According to binary-encounter-Bethe (BEB) theory on Hartree-Fock orbitals with an ωB97M-V threshold, gaseous OsF6 (name: osmium hexafluoride) (remark: not checked against measurements; its ionization threshold is unsure; Hartree-Fock's electronic state may differ from DFT's) has a maximum total electron-impact ionization cross section of 8.88 Å² and an energy of the electron-impact ionisation cross-section maximum of 130 eV. At the r2SCAN+rVV10 level, the antipolar Pbca phase of ZrO₂ with 12.5% of the cations replaced by Y, another 6.25% by Si and 3.12% of the O atoms removed for charge compensation (unstressed, disorder represented by a single Zr₂₆Y₄Si₂O₆₂ quasirandom cell) (remark: not checked against measurements) shows a smallest of the three pseudocubic lattice parameters of 5.074 Å, a bpc (apc ≤ bpc ≤ cpc) of 5.123 Å and a length of the longest pseudocubic cell edge of 5.251 Å. According to r2SCAN+rVV10, tBuCOOH adsorbed on bare TiN(100) (not dissociated, surface concentration 0.86E14 cm-2) (remark: at best metastable, as a reacted form is lower in r2SCAN+rVV10) has a sum of the net atomic Bader charges over the adsorbate of -0.44 e and an adsorption-induced work function change of -0.02 eV. At the HISS level, the O-site Cl dopant in low-density a-InGaZnO₄ (4.75 g/cc) (EF = E_CBM, chemical potentials from ½Cl₂ and ½O₂, O site with bonds of 1.88 Å to Ga, 2.10 and 2.22 Å to In and 2.48 Å to Zn before substitution) (remark: a learned potential made the glass; not checked against measurements; one site in one model; may include the glass's own relaxation) shows a defect formation energy E^f[X^q] for q = +1 of 2.27 eV. According to r2SCAN meta-GGA, the F_O–Fᵢ complex in m-HfO₂ (lowest-energy structure taken separately for each charge) (remark: the supercell may bias an open shell's anisotropy; not checked against measurements) has a ∂E^f/∂ε_biax, (001) plane, tensile ε > 0, q = -1, EF = VBM of -21 meV/% and a strain coefficient of the formation energy for uniaxial stress along [100], tension positive, charge state q = -1, EF = VBM of -31 meV/%. According to HSE06 hybrid DFT, N_O in amorphous In-Ga oxide (In:Ga = 3:1) (at an O site with original Ga–O bonds of 1.89 and 1.98 Å and In–O bonds of 2.15 and 2.45 Å) (remark: a learned potential made the glass; not checked against measurements, and a related check on crystals missed; a single hole may be bound too weakly; one site in one model) has an effective U of the defect of -0.79 eV. According to PW6B95-D3(BJ)//ωB97X-D3(BJ), the gas-phase oxidative addition MoCp2 + CH4 → MoH(CH3)Cp2 (remark: the same calculation in ωB97M-V missed its lab check on activation energies) has an activation enthalpy ΔH‡ at 298 K for the singlet pathway from isolated reactants of 50.9 kJ/mol. At the PBEsol ΔSCF on r2SCAN+rVV10 geometries level, a surface Cu atom (bonded to H and 9 Cu, and to Si of the adsorbate; level with the adsorbate-free surface's top heavy atom; one of 3 alike) beside intact adsorbed Si3H8 on adsorbate-free Cu(111) (adsorbed at a surface density of 1.14 × 10¹⁴ per cm²) (remark: its lab check passed, but had no case like this; partly dissociated, with a bond stretched by over 18%) shows a Cu 2p3/2 binding energy (referenced to the Fermi level, calibrated to one measured line) of 933.26 eV and a Cu 2p3/2 BE shift from the substrate signal of 0.44 eV. At the PBE0-D3(BJ)/SMD//B3LYP-D4 level, Ge–H bond rupture by F⁻(aq) in the Ge model cluster GeH(GeH₃)₂–H (adduct-free direct pathway, 1 M etchant, 6 added explicit waters) (remark: this method missed its lab check; ωB97M-V's barriers for Ge and SiGe are far above those from measured etch rates) shows a ΔG‡ at 25 °C (maximum rise in G from the reactants or any prior minimum) of 154.1 kJ/mol and a per-bond log10 TST rate (rate in s⁻¹) for 1 M etchant at T = 25 °C of -14.2. At the a collision-limit estimate on PBE0-D3(BJ) level, the gas-phase reaction SbMe2(SiMe3) → SbMe2 + SiMe3 (remark: not checked against measurements) shows a log₁₀ of the upper-bound high-pressure-limit rate coefficient in s⁻¹ at 200 °C of -8.6, a log₁₀ of the upper-bound high-pressure-limit rate coefficient in s⁻¹ at 300 °C of -3.9 and a log₁₀ of the upper-bound high-pressure-limit rate coefficient in s⁻¹ at 400 °C of -0.6. At the r2SCAN meta-GGA level, the Ir_Ni defect in B2 NiAl (No. 221) (remark: not checked against measurements) shows an Ω_rel of 4.4 Å3, a slope of the defect formation energy versus biaxial strain in the (001) plane (tensile positive) of -35 meV/% and a dE_f/dε (uniaxial stress ∥ [100], tensile ε > 0) of -11 meV/%. At the r2SCAN+rVV10 level, Gd-doped wurtzite AlN with Gd on 16.7% of cation sites (ε = +2% (biaxial), (0001) film, Al₄₀Gd₈N₄₈ SQS supercell, collective wurtzite-to-wurtzite inversion via the layered-hexagonal geometry) (remark: not checked against measurements) shows a ferroelectric switching barrier of 311.0 meV per formula unit and an energy of the switched state referenced to the as-built state, dopants staying on the same sites of 5.0 meV per formula unit.